compound & symmetry & case & functional & remark & result \\
\hline
In3AlAs4 & P-43m & P on In's site, an ordered alloy, with the pure elements as reservoirs & r2SCAN+rVV10 with HSE06 band edges & not checked against measurements & ΔH$_{f}$ (E$_{F}$ = E$_{VBM}$ + E$_{g}$/2) 2.22 eV; favored charge state for the Fermi level at the gap center 2 e \\
amorphous Ta$_{2}$O$_{5}$ with 4.7×10¹⁴ OH/cm² & - & reaction O-H* + HfCl4 → O-HfCl3* + HCl at a full inhibitor layer of (dimethylamino)trimethylsilane (bound by SiMe3(NMe2) + H* → SiC3H9* + C2H7N; 3.9 per nm²), less one molecule per cell,, simulation cell cross-section 1.27 nm² & HSE06-D3(BJ)//r2SCAN+rVV10 & not checked against measurements; one patch of a glass that a learned potential made; the slab has a lower form & E$_{TS}$ relative to the separated reactants 0.02 eV; E$_{a}$ from the adsorbed state 1.03 eV; transition-state energy difference between the inhibited and uninhibited surfaces (inhibited − uninhibited, each at its best site) 1.58 eV; reaction energy from the separated reactants to the adsorbed products -0.05 eV; energy of the separated products relative to the separated reactants -0.43 eV \\
freestanding (101)-oriented Hf$_{0.5}$Zr$_{0.5}$O$_{2}$ thin film 8 cation layers thick, cut from the ferroelectric orthorhombic Pca2_1 phase & - & spontaneous polarization along c, Hf and Zr on alternating atomic planes, positive surface decorated with Cl⁻ and negative surface with H⁺, each at 1 per 37 Å² & r2SCAN+rVV10 & not checked against measurements & average cation Bader charge in cation layer 7 (counted from the positive polar surface) 2.67 e; average cation Bader charge in cation layer 8 (counted from the positive polar surface) 2.60 e \\
freestanding (111)-oriented ZrO$_{2}$ thin film 5 cation layers thick, cut from the ferroelectric orthorhombic Pca2_1 phase & - & polar axis along c, clean surfaces & one-shot HSE06 on r2SCAN+rVV10 orbitals and geometries & not checked against measurements & energy of the parent bulk crystal relative to the bulk monoclinic (P21/c) phase 62.4 meV per cation \\
H atom transfer from adsorbed C$_{2}$H$_{6}$ to the Al-terminated RuAl(100) surface, leaving C$_{2}$H$_{5}$* & - & - & harmonic transition-state theory on optB88-vdW//rev-vdW-DF2 & the same calculation in rev-vdW-DF2 missed its lab check on barriers & decadic logarithm of the forward rate coefficient in s⁻¹ at 200 °C -3.3; decadic logarithm of the forward rate coefficient in s⁻¹ at 300 °C -0.8; decadic logarithm of the forward rate coefficient in s⁻¹ at 400 °C 0.9; log10 of the site-normalized backward rate constant in s⁻¹ at unit coverages, 300 °C -0.5; log10 of the reaction probability per incident gas molecule at 300 °C -12.5 \\
amorphous Al$_{2}$O$_{3}$ with 7.2×10¹⁴ OH/cm² & - & reaction O-H* + WCl5 → O-WCl4* + HCl at a full inhibitor layer of acetylacetone (enol) (bound by Hacac + OH* → C5H7O2* + H2O; 3.6 per nm²), less one molecule per cell,, at a gas pressure of 10 Pa, in a 1.11 nm² simulation cell & transition-state theory on r2SCAN+rVV10 & not checked against measurements; from a constrained structure, not a true saddle; one patch of a glass that a learned potential made; the slab has a lower form; the top may be a constrained point on the way into the layer; with estimated vibrations & Arrhenius activation energy of the reaction from the adsorbed state at 400 °C 0.71 eV; log10 of the prefactor of the reaction from the adsorbed state in s⁻¹ at 400 °C 13.2; lg(k/s⁻¹) for the reaction starting from the adsorbed state, 400 °C 7.9; log10 of the reaction probability at 400 °C -1.7 \\
Ga-Zn-O in the amorphous phase (Ga:Zn at. ratio 1:1) & - & H atom (neighbours Ga at 1.59 Å (which has 4 O), Zn at 1.91 Å (3 O); nearest O at 2.83 and 2.83 Å) at an O vacancy holding one H (charge 0; as H on metal; the missing O was bonded to 2 Ga and 1 Zn; nearest metals Ga at 1.9 Å, Ga at 1.9 Å, Zn at 2.0 Å, Ga at 3.6 Å and Ga at 3.6 Å) & LAK on r2SCAN geometries & not checked against measurements; a learned potential made the glass; it may ionize in a larger cell; this form is never the stable one in HSE06 & ¹H isotropic hyperfine coupling constant 52.8 MHz; principal value of A(¹H) with the smallest magnitude 43.6 MHz; ¹H HFCC (intermediate-magnitude principal component) 45.6 MHz; principal hyperfine parameter A$_{ii}$ of ¹H (largest in magnitude) 69.2 MHz \\
alpha-GaN & - & Co-for-Ga substitution, N↑ − N↓ equivalent to 4 μB at q = 0 and 3 μB at q = -1 & DD-r2SCAN & such values missed their lab check & emission FWHM at 0 K for electron capture in charge state 0 0.45 eV; emission FWHM at 0 K for hole capture in charge state -1 0.45 eV \\